Q: What does r2SCAN give for tetragonal ZnCoSe₂ in P4̄m2?
A: The formation energy is -0.6 eV/atom.

Q: What does PBE give for MoPt2-type VNi₂?
A: The density is 8.13 g/cm³, the energy above competing phases is -12 meV/atom, the cohesive energy is 5.21 eV/atom and the states at Fermi level is 0.91 per eV per atom.